Simulation summary

## K2SeBr6 (space group P4/mnc), self-trapped hole
r²SCAN+rVV10 results
trapping energy E_trap: 0.42 eV
energy level above the valence band maximum: 1.68 eV
lattice distortion energy: 1.26 eV

## LiTbSe2 (space group R-3m), self-trapped electron
DFT (r2SCAN) results
remark: no self-trapped carrier was found
trapping energy E_trap: 0.00 eV

## La₄Si₂O₇Se₃ (space group I4₁/amd, tetragonal), self-trapped electron polaron
DFT (r2SCAN) results
remark: no self-trapped carrier was found
trapping energy E_trap: 0.00 eV

## zirconium triselenide (space group P2₁/m, monoclinic), self-trapped electron polaron
r²SCAN+rVV10 results
remark: no self-trapped carrier was found
trapping energy E_trap: 0.00 eV